Calculated properties

- Ta2NbP3 in P-6, No. 174: revPBE mean atomic volume 18.3 Å³/atom
- Co6AsP in C2, -1.5% biaxial strain in the (010) plane: PBEsol lattice constant a 12.26 Å, unit cell dimension b 4.459 Å, c lattice constant 8.642 Å, crystal density 8.888 g cm⁻³, average nearest-neighbor distance 2.225 Å, shortest As–neighbor distance in the first coordination shell 2.248 Å
- MnP-type NiSi in Pnma, No. 62, -1.2% uniaxial strain along [001]: GFN1-xTB (tight binding) (remark: doubtful: it relaxed to a cell whose proportions differ from the given one's by over 8%) lowest Γ-point phonon frequency excluding acoustic modes (imaginary reported as negative) 72.81 cm⁻¹
- Ni3GeS4O in P-6m2, No. 187: PBE N(E) within ~0.2 eV of EF 0.695 states/eV per atom